First-principles data

Q: What does r2SCAN+D3(BJ) give for WVS2Se2 [P3m1, No. 156]?
A: The density of states within about 0.4 eV of the Fermi level is 0.204 states/eV per atom, the spin polarisation near the Fermi level is -33.51 % and the largest spin moment on one atom is 0.992 μB.

Q: What does DFT-r2SCAN give for a (010)-oriented MgHgS2 surface [Pmc21, No. 26] (14.0 Å thick)?
A: The electron affinity is 4.64 eV.